We ran r²SCAN on O vacancy with 2 added H atoms near the amorphous La2O3/amorphous SiO2 interface (1.6 Å into the amorphous SiO2 from interface 1) (remark: one site in one model; the defect moves or rebonds away from this site; the passivant doesn't stay bonded at the defect; binding against interstitial H probably comes from the glass's unlike sites, not an attraction; an unsure charge correction; its depth differs with its charge; not checked against measurements) and found that its BE (positive if bound) vs. 2 separate interstitial H 3.5 Å into a-SiO2, E_F at the a-La2O3 gap centre is 1.46 eV.